DFT results

## Sc4TiN4P [#8], (100) biaxial strain, ε = -3%
MACE-MPA-0 (machine-learned potential) results
elastic strain energy: 24.26 meV per atom
mean biaxial stress (tension positive): -11.21 GPa

## In2VPO8 [#38], (001) in-plane biaxial strain of +3.6%, no out-of-plane cell relaxation
r2SCAN results
elastic strain energy: 23.13 meV per atom
mean biaxial stress (tension positive): 7.750 GPa

## W2MoS6, sheet, +2.4% in-plane uniaxial strain perpendicular to the shortest lattice vector, other dimensions fixed
PET-MAD-S 1.6 (machine-learned potential) results
elastic strain energy: 7.484 meV per atom
in-plane uniaxial stress (+ tensile, − compressive): 3.311 N/m

## 3C-SiC, uniaxially strained by -0.5% along [001]
non-SCC DFTB (tight binding) results
elastic strain energy: 0.291 meV per atom
longitudinal stress in uniaxial tension (+) or compression (−): -1.769 GPa

## L12 MnNi3 [Pm-3m], +1% uniaxial strain along [111]
MACE-MPA-0 (machine-learned potential) results
elastic strain energy: 1.084 meV per atom
longitudinal stress in uniaxial tension (+) or compression (−): 3.028 GPa

## SrZrGaSb [#38], uniaxially strained by +1% along [100]
SevenNet-0 (machine-learned potential) results
remark: doubtful: it relaxed to a cell whose proportions differ from the given one's by over 8%
elastic strain energy: 0.349 meV per atom
longitudinal stress in uniaxial tension (+) or compression (−): 0.394 GPa

## Ge2ZrTiO8 [#3], (001) biaxial strain, ε = +0.75%
PBE results
elastic strain energy: 0.882 meV per atom
mean biaxial stress (tension positive): 1.651 GPa

## HfZrSi2O8 [#119], (110) biaxial strain, ε = -2%
PBEsol results
remark: doubtful
elastic strain energy: 9.458 meV per atom

## Cd2Hg2STe3 [#6], (100) biaxial strain, ε = +2.4%
Stillinger-Weber (force field) results
elastic strain energy: 6.216 meV per atom
mean biaxial stress (tension positive): 1.287 GPa

## Ga2Al3As4Sb [#160], (10-10) biaxial strain, ε = +2.4%
PET-OMat-S (machine-learned potential) results
elastic strain energy: 10.73 meV per atom
mean biaxial stress (tension positive): 2.771 GPa

## ZrSSe, sheet, +0.5% equibiaxial in-plane strain
SevenNet-l3i5+D3(BJ) (machine-learned potential) results
elastic strain energy: 0.494 meV per atom
mean in-plane 2D stress (positive = tensile): 0.395 N/m

## Fe6CoPt [#123], uniaxially strained by -1% along [110]
MACE-MPA-0 (machine-learned potential) results
elastic strain energy: 0.494 meV per atom
longitudinal stress in uniaxial tension (+) or compression (−): -1.297 GPa